[r2SCAN] triclinic Mg2In3Sn2 (P-1): V/N = 24.8 Å³ per atom
[r2SCAN] orthorhombic Sc5Pt2Te2 (Cmce): net magnetic moment μ = 0.00 μB per atom
[r2SCAN] cubic Fe4BiAs12 (Im-3): formation enthalpy = -0.02 eV per atom
[r²SCAN+U] tetragonal Ba2ErCu3O6 (P4/mmm): Ba 5p PDOS per atom integrated over occupied states = 5.9, occupied Ba 5p band center relative to the valence band maximum = -11.44 eV, Er 5d PDOS per atom integrated over occupied states = 1.2, occupied Er 5d band center relative to the valence band maximum = -3.75 eV, Cu 3d PDOS per atom integrated over occupied states = 9.4, occupied Cu 3d band center relative to the valence band maximum = -3.47 eV
[r2SCAN] cubic ScZrCo2 (Fm-3m): shortest Sc–Co bond length = 2.75 Å, shortest Zr–Co bond length = 2.75 Å
[r²SCAN+rVV10] orthorhombic K2PtSe2 (Immm): electron band mass = 0.55 mₑ
[r2SCAN] orthorhombic K5RhO4 (Pmmn): net magnetic moment μ = 0.00 μB per atom
[r2SCAN] monoclinic RbCaCuH4 (P2_1/m): mean atoms-in-molecules (AIM) basin volume for Rb = 29.4 Å^3, mean atoms-in-molecules (AIM) basin volume for Ca = 13.9 Å^3, mean atoms-in-molecules (AIM) basin volume for Cu = 16.9 Å^3, mean atoms-in-molecules (AIM) basin volume for H = 11.7 Å^3
[r2SCAN] monoclinic Zn2GaAl2 (C2/m): density of states at the Fermi energy = 0.35 per eV per atom
[r2SCAN] SrCaSbF2 (I4mm): Fermi-level DOS projected onto Sr 4d orbitals (per eV per Sr atom) = 0.067, Fermi-level DOS projected onto Ca 3d orbitals (per eV per Ca atom) = 0.060, Fermi-level DOS projected onto Sb 5s orbitals (per eV per Sb atom) = 0.017, Fermi-level DOS projected onto Sb 5p orbitals (per eV per Sb atom) = 0.54, Fermi-level DOS projected onto F 2p orbitals (per eV per F atom) = 0.002
[r2SCAN] orthorhombic Ta2Nb3W (Cmmm): shear modulus = 47.6 GPa, Young's modulus = 132 GPa, Poisson's ratio σ = 0.39, density ρ = 13 g/cm^3, incompressibility K = 203 GPa, universal anisotropic index = 0.34
[r2SCAN] tetragonal BaAuZn2P (I4mm): density of states at the Fermi energy = 0.24 per eV per atom
[r²SCAN+rVV10] monoclinic VOF3 (Pc): shortest V–O bond length = 1.61 Å, shortest V–F bond length = 1.73 Å
[r2SCAN] Pt5InGe (P4/mmm): formation enthalpy = -0.45 eV per atom
[r2SCAN] orthorhombic Hf4Ni3Pt (Pmm2): mean atoms-in-molecules (AIM) basin volume for Hf = 14.1 Å^3, mean atoms-in-molecules (AIM) basin volume for Ni = 18.0 Å^3, mean atoms-in-molecules (AIM) basin volume for Pt = 23.6 Å^3
[r2SCAN] Tl2PbCr2O8 (R-3m): V/N = 15.9 Å³ per atom
[r2SCAN] monoclinic K2WO3S (C2/m): pressure coefficient of the band gap dE_g/dP = -50.6 meV/GPa, theoretical change in band gap per unit volumetric strain = 1.29 eV, theoretical logarithmic volume derivative of the minimum direct bandgap = 1.29 eV, incompressibility K = 25.5 GPa
[r2SCAN] La2NiRh4P3 (P-4m2): V/N = 16.8 Å³ per atom
[r²SCAN+rVV10] monoclinic HgAsS2 (C2): hole mass along the b-axis = 0.46 mₑ, hole eff. mass (6° from [10−1]) = 0.55 mₑ, hole effective mass at 27° from the c* axis = 1.4 mₑ
[r2SCAN] Y3Ir7Ga2 (R-3m): density of states at the Fermi energy = 0.58 per eV per atom
[r²SCAN+rVV10] C12H6N4 (P-1): mean atoms-in-molecules (AIM) basin volume for C = 9.7 Å^3, mean atoms-in-molecules (AIM) basin volume for H = 6.0 Å^3, mean atoms-in-molecules (AIM) basin volume for N = 18.5 Å^3
[HSE06] orthorhombic AuInSn (Pnma): theoretical E_gap = 0.00 eV
[r2SCAN] Fe2Rh4InAl (P4/mmm): stiffness coefficient c11 = 324 GPa, stiffness coefficient c12 = 113 GPa, stiffness coefficient c13 = 169 GPa, stiffness coefficient c33 = 267 GPa, stiffness coefficient c44 = 116 GPa, stiffness coefficient c66 = 93.3 GPa
[r2SCAN] tetragonal Ba2Mg4AgGe3 (P-4m2): imaginary dielectric function ε_2 (interband only) at 0.5 eV = 15, imaginary dielectric function ε_2 (interband only) at 0.75 eV = 12, imaginary dielectric function ε_2 (interband only) at 1 eV = 21, imaginary dielectric function ε_2 (interband only) at 1.25 eV = 22, imaginary dielectric function ε_2 (interband only) at 1.5 eV = 17, imaginary dielectric function ε_2 (interband only) at 2 eV = 13